- (101) surface of α-cristobalite SiO2 with 4.9 Q³ silanols/nm², band of the antisymmetric N-C stretch of CH3 bonded to N (mixed with the rock of CH3 bonded to N; the 2nd highest in wavenumber of 3 such; one mode per cell) at the reacting site after the step Hf-O-H* + SiH(NMe2)3 → Hf-O-SiH(NMe2)2* + HNMe2 (earlier: HfCl4 binds at O-H and loses Cl as HCl, then H2O replaces the grafted group's Cl with OH, releasing HCl (three times)), cell area 1.6 nm²: DFT (PBEsol) (remark: not checked against measurements; the product may have lower forms; rough, from few k-points) infrared intensity (per cell, summed over both in-plane directions) 27 km/mol